Calculated properties

Calculations on a lutetium-for-molybdenum substitution in gamma-MoC (P-6m2) (1 in 18) with PBEsol yield an energy of substitution of 2.51 eV.
Calculations on Ni8YLa3 (Cm) with r2SCAN yield an electronic DOS in a window of about ±0.4 eV centered on the Fermi energy of 0.615 states/eV per atom.
Calculations on PtPdTe2Se2 (P21/c) with PET-MAD-S 1.6 (machine-learned potential) yield a G_VRH of 26.73 GPa, a Hill-averaged Young's modulus of 72.97 GPa, a Voigt-Reuss-Hill Poisson ratio ν_VRH of 0.365, an aggregate compressional wave velocity V_P of 3.767 km/s, a transverse sound velocity v_t of the polycrystalline aggregate of 1.737 km/s and a Debye temperature derived from elastic moduli of 206.9 K.
Calculations on Pb substituting for Al in BaAl2O4 (P6322) (8.33% Pb) with DD-r²SCANH yield a calculated energy separation between the highest filled and lowest empty states of 3.410 eV, a M_tot per cell of 1 Bohr magnetons and a largest atomic spin magnetic moment of 0.204 Bohr magnetons.
Calculations on a strontium-for-magnesium substitution in RuMgCaH6 (F-43m) (1 in 8) with mTASK yield a calculated widest DOS gap near the Fermi level E_F of 4.168 eV and a calculated energy separation between the highest filled and lowest empty states of 4.168 eV.
Calculations on SnCa2O4 (Pbam) with AM05 yield a calculated widest DOS gap near the Fermi level E_F of 2.922 eV and a calculated energy separation between the highest filled and lowest empty states of 2.922 eV. In the lab, it shows a band gap of 5.05 eV.
Calculations on V6Ta7 (R-3m) with PET-MAD-S 1.6 (machine-learned potential) yield a volume of 16.0 Å^3/atom.
With PBEsol, we obtain for In2Ga7BN10 (P1) (remark: doubtful: it relaxed to a cell whose proportions differ from the given one's by over 8%) a volume of 11.4 Å^3/atom.
With LDA, we obtain for an antimony-for-zirconium substitution in rock-salt ZrN (1 in 16) (remark: doubtful: it includes the strain energy of another functional's geometry) an energy of substitution of 6.95 eV.
With CHGNet 0.3.0 (machine-learned potential), we obtain for Ca4FePtO8 (Cmmm) a volume of 12.9 Å^3/atom.
Calculations on Rh3S8 (R-3) with r2SCAN (remark: doubtful) yield a volume of 16.7 Å^3/atom.
Calculations on a neutral aluminum-on-indium antisite in ordered LiIn0.5Al0.5Se2 (I-42m) (40-atom cell, from the pure elements) with r2SCAN yield a formation energy E_f of -0.71 eV.
With PBEsol, we obtain for a (110)-oriented slab of Al5CuPtCo (about 8 Å thick, with Ni for the outermost Al) a net magnetic moment μ of 0.17 μ_B/atom.
With HSE06, we obtain for AlMoSr4O8 (Cmmm) (remark: doubtful: differences from other cells or methods may come from unequal k-meshes, smearings or other settings) a largest atomic spin magnetic moment of 0.585 Bohr magnetons.
Calculations on ordered In0.6Al0.4Sb(100) surface (I-4m2) (4.5 Å film) with HSE06 yield a calculated band gap of 1.57 eV.
With PBEsol, we obtain for TaZrCrC3(010) surface (Imm2) (6.7 Å film) a surface energy of 1.48 J/m^2.
Calculations on a neutral calcium-on-strontium antisite in HgCaSrP2 (Cmc21) (30-atom cell) with PBEsol yield a calculated widest DOS gap near the Fermi level E_F of 0.524 eV and a calculated energy separation between the highest filled and lowest empty states of 0.524 eV.
With PBEsol, we obtain for a neutral titanium vacancy defect (site 1 of 2) in Ru4NbTi3 (P4/mmm) (32-atom cell) (remark: doubtful) an electronic DOS in a window of about ±0.4 eV centered on the Fermi energy of 0.401 states/eV per atom.
With MACE-MPA-0 (machine-learned potential), we obtain for CoAg3TiAl3 (P2) a Debye temperature derived from elastic moduli of 232.1 K.
Calculations on NiGeO3 (R-3) with PBEsol yield a G_VRH of 95.95 GPa, a Hill-averaged Young's modulus of 249.8 GPa, an elastic tensor component C11 of 371.6 GPa, an elastic tensor component C12 of 162.1 GPa, an elastic tensor component C13 of 133.3 GPa and an elastic tensor component C33 of 302.9 GPa.
With r2SCAN, we obtain for Ca2Sr5(001) surface (C2/c) (15.9 Å film) an electronic DOS in a window of about ±0.2 eV centered on the Fermi energy of 1.377 states/eV per atom.
With HSE06, we obtain for the (110) surface of InGeI3 (Cmcm) (4.1 Å film) a vertical distance between the film's topmost and bottommost nuclei of 3.061 angstrom.
Calculations on AlDy (Pm-3m) with MACE-MPA-0 (machine-learned potential) yield a volume of 23.6 Å^3/atom.
With PBEsol, we obtain for a neutral Y vacancy (site 1 of 2) in Y3Sc2InN6 (P-3m1) (48-atom cell) (remark: doubtful: the moment doesn't fit the electron count, so bands are partly filled on this k-mesh) a calculated widest DOS gap near the Fermi level E_F of 0.649 eV and a calculated energy separation between the highest filled and lowest empty states of 0.000 eV.